DFT results

1. BaZnOS (barium zinc oxysulfide) (Cmcm, No. 63), neutral V_Ba center, under barium-rich conditions: r2SCAN unrelaxed formation energy 8.27 eV, change of net moment 0.0 μB
2. Sc4Te4Se (C2/m, No. 12), (101) facet, top layer Sc4Te4Se, then Sc4Te4Se: r2SCAN+rVV10 work function 3.94 eV
3. SrPtSb (P-6m2), (0001) surface, ending in PtSb over Sr and, on the other side, ending in Sr over PtSb: r2SCAN+rVV10 mean surface energy 1.19 J/m², mean tensile surface stress averaged over directions 0.3 N/m
4. ordered In0.5Al0.5N (Pna2_1, No. 33), (100) facet, top layer InN, then Al: r2SCAN surface energy 1.85 J/m²
5. ordered NiGe0.5Si0.5 (P2_1/m, No. 11), phosphorus dissolved at low concentration: r2SCAN (remark: it replaces Si; with a chemical potential of -0.53 eV for the replaced atom) heat of solution from its element -0.46 eV
6. AgRuF6 (R-3, No. 148), (10-14) facet, top layer F, then F, from the bulk band edges: r2SCAN ionization potential 7.83 eV
7. ScCu4Sn (F-43m, No. 216), (111) facet, top layer Sn, then Cu and, on the other side, top layer 3 Cu, then Sc: r2SCAN mean surface energy 0.92 J/m², mean tensile surface stress averaged over directions 3.2 N/m
8. NaBaP3O9 (P2_12_12_1, No. 19), V_O center, 4a (0.18, 0.69, 0.13): DD-RSH-CAM (remark: further charges may be stable) transition level above valence band (+2/0) 4.82 eV, transition level below conduction band (+2/0) 5.61 eV
9. Ni2Sc2O7 (Fd-3m, No. 227), Fe_Ni center, atomic chemical potentials pinned by the products of host decomposition: r2SCAN with HSE06 band edges (remark: further charges may be stable) formation energy with Fermi level at valence band top (charge +1) -1.01 eV, formation energy with Fermi level at valence band top (charge 0) 0.20 eV, formation energy with Fermi level at valence band top (charge -2) 5.03 eV
10. LaRh2Sn4 (Pnma, No. 62), (101) facet, top layer Rh, then Sn, a half layer of Sn, a half layer of Sn, Sn, Rh, Rh and Rh: r2SCAN work function 4.22 eV
11. Na2Ti2Sb2O (I4/mmm, No. 139), (103) facet, top layer a half layer of Ti, then Na: r2SCAN moment within spheres of topmost atoms (Ti) 0.54 μB
12. Sc2SbTe (P4/mmm, No. 123), (100) facet, top layer a half layer of ScTe, then ScSb: r2SCAN+rVV10 outer atoms move out from slab middle (Sc) -0.45 Å, outer atoms move out from slab middle (Te) 0.16 Å